Simulation summary

GGA-PBEsol gives CsLiTeBr6 (P312, trigonal) (remark: doubtful) an electron effective mass m* of 1.66 m_0.
HSEsol gives BaSiSe3 (C2/m, monoclinic) an electron effective mass m* of 0.70 m_0.
r2SCAN+D4 predicts that ordered Cd0.4Zn0.6S0.4Se0.6 (R3m, rhombohedral) has an electron effective mass m* of 0.14 m_0.
OFR2 gives BeZn3Se2S2 (Cmm2) an electron effective mass m* of 0.20 m_0.
HSE predicts that ordered Al0.75In0.25P0.25As0.25Sb0.5 (Amm2, orthorhombic) has an electron effective mass m* of 0.20 m_0.
GGA-PBEsol gives Al4Ga2PN5 (C2, monoclinic) (remark: doubtful: the gap is so narrow that the bands may be inverted) an electron effective mass m* of 0.28 m_0.
DFT-LDA gives AcHO2 (P21/m) an electron effective mass m* of 0.38 m_0.
MS0 gives Li2RaGeSe4 (I-42m, tetragonal) an electron effective mass m* of 0.43 m_0.
HSE predicts that CaNb2O6 (C2/m) has an electron effective mass m* of 1.16 m_0.
r²SCAN gives ordered BeGeP0.5As1.5 (C2, monoclinic) an electron effective mass m* of 0.32 m_0.
HSE06+D3(BJ) predicts that a 2D sheet of RhTeCl (C2/m, monoclinic) (3 ML) (remark: doubtful) has an electron effective mass m* of 0.70 m_0.
PBEsol+D3(BJ) gives ordered Cd0.2Hg0.4Zn0.4S (R3m, rhombohedral) an electron effective mass m* of 0.07 m_0.
r2SCAN+D3(BJ) predicts that Sb6Se2Te7 (Cm) (remark: doubtful: the gap is so narrow that the bands may be inverted) has an electron effective mass m* of 0.14 m_0.
optB88-vdW gives CsRbBr2F2 (I4mm) an electron effective mass m* of 1.18 m_0.
r²SCAN gives BaSrMgS2I2 (I4mm, tetragonal) an electron effective mass m* of 0.47 m_0.
rev-vdW-DF2 gives InAlO3 (Cmc21, orthorhombic) an electron effective mass m* of 0.30 m_0.
HSEsol gives ordered Cd0.6Hg0.4S0.6Se0.4 (C2, monoclinic) an electron effective mass m* of 0.09 m_0.
GGA-PBEsol predicts that SrMg5Se6 (C2/m, monoclinic) has an electron effective mass m* of 0.15 m_0.
vdW-DF2 gives AlSiO3 (P-31m, trigonal) an electron effective mass m* of 1.13 m_0.
r²SCAN gives SrScCuSSe2 (Cmcm) an electron effective mass m* of 0.63 m_0.
r²SCAN predicts that ordered Cd0.8Zn0.2S0.2Te0.5Se0.3 (C2, monoclinic) has an electron effective mass m* of 0.10 m_0.
r²SCAN gives MgPb2SnSe4 (C2/m) an electron effective mass m* of 0.23 m_0.
DFT-LDA gives BaSn5Te6 (C2/m, monoclinic) (remark: doubtful) an electron effective mass m* of 0.13 m_0.
LAK predicts that SrBe2P2 (I4/mmm, tetragonal) has an electron effective mass m* of 0.58 m_0.
HISS gives PbSn4S5 (I4, tetragonal) an electron effective mass m* of 0.30 m_0.
GGA-PBEsol gives ordered In0.25Al0.75P0.75As0.25 (Pm, monoclinic) an electron effective mass m* of 0.39 m_0.
r²SCAN predicts that Na10AsPO8Te2 (P-4m2, tetragonal) has an electron effective mass m* of 0.36 m_0.
r2SCAN+SOC predicts that InAt3 (C2/m, monoclinic) (remark: doubtful) has an electron effective mass m* of 0.14 m_0.
MGGAC predicts that InGa2Al2B3P8 (P2) has an electron effective mass m* of 0.49 m_0.
mBJ predicts that InGa3V4O16 (C2) has an electron effective mass m* of 2.43 m_0.
GGA-PBEsol predicts that CuAlTe2 (Fdd2, orthorhombic) has an electron effective mass m* of 0.10 m_0.
HISS gives BaCo2F6 (P-31m, trigonal) an electron effective mass m* of 0.54 m_0.